DFT results

According to r²SCAN with HSE06 band edges, strontium replacing germanium in argutite (germania) (remark: a further charge may be stable) has a highest stable defect charge state of 0.00 e and a q$_{min}$ (lowest stable charge state) of -2 e.

At the r²SCAN level, wurtzite ZnO with Na on 8.33% of the cation sites and B on 8.33% of the cation sites (stress-free, one quasi-random Zn40Na4B4O48 cell) (remark: not checked against measurements) shows a static dielectric constant perpendicular to c at fixed strain of 9.07 and a κ$_{33}$ (static, fixed strain) of 10.60.